Simulation summary

* Ca2Rh4AlSi3 in P-4m2, V_Si[0] (5-fold site), 40-atom supercell: DFT (PBEsol) electronic density of states near the Fermi level (within about 0.4 eV) 0.416 states/eV per atom
* BaCaCdAs2 in Cmc2_1, (100) slab, thickness t = 6.6 Å: r²SCAN+rVV10 IP 3.8 eV
* In3Ga3SeTe5 in Cm, Al substituting for Ga (site 2 of 3), 1 in 9: r²SCAN+rVV10 (remark: doubtful: it includes the strain energy of another functional's geometry) energy of substitution -0.2 eV
* Ca2Rh in I4/mcm, (101) slab, thickness t = 9.2 Å: hybrid DFT (HSE06) calculated electronic band gap 0.0 eV
* bct Sn in I4/mmm, (001) slab, thickness t = 6.7 Å: optB86b-vdW (remark: doubtful) electronic density of states near the Fermi level (within about 0.2 eV) 0.467 states/eV per atom
* Mg5PbNb2Ir8 in Cmmm, pair arrangement: intermediate: hybrid DFT (HSE06) (remark: doubtful: it includes the strain energy of another functional's geometry) E_int of the pair (< 0 for attraction) 0.720 eV
* Cs3RbNi2Bi4 in Amm2: DFT (PBEsol) excess enthalpy over a mechanical mixture of Cmcm Cs2NiBi2 and Cmcm Rb2NiBi2 -3.185 meV atom⁻¹
* Mg2LaTaN4 in Pmn21, P substituting for N (site 1 of 3), 1 in 16: DD-r²SCANH calculated widest band gap in the vicinity of the Fermi level 3.798 eV, calculated ε(lowest unoccupied) − ε(highest occupied) 3.798 eV
* Ba2TaS2Se2 in I4/mmm, (100) slab, thickness t = 7.2 Å: hybrid DFT (HSE06) electronic density of states near the Fermi level (within about 0.2 eV) 0.237 states/eV per atom
* LaY3Ag2 in P4/mmm, (110) slab, thickness t = 10.1 Å: DFT (PBEsol) surface energy 1.0 J m⁻²
* HfGeO4 in C2/c, Na_Hf, site fraction 1/4: DFT (r2SCAN) energy of substitution 12.7 eV
* L12 Pd3Sn in Pm-3m, Sb substituting for Pd, 1 in 24: mBEEF (remark: doubtful: it includes the strain energy of another functional's geometry) energy of substitution 1.2 eV
* SrMgZn in P4/nmm, (101) slab, thickness t = 7.9 Å: N12 electronic density of states near the Fermi level (within about 0.2 eV) 0.787 states/eV per atom
* La4NP2Bi in Cmcm, V_P[0], 32-atom supercell: DFT (PBEsol) (remark: doubtful: it relaxed to a cell whose proportions differ from the given one's by over 8%) electronic density of states near the Fermi level (within about 0.4 eV) 0.445 states/eV per atom
* La2Pd6B in R-3m: DFT (r2SCAN) lattice parameter a 5.898 Å, lattice constant c 15.66 Å
* MgLu2TiO6 in R-3, (11-20) slab, thickness t = 8.1 Å: DFT (r2SCAN) EA 2.8 eV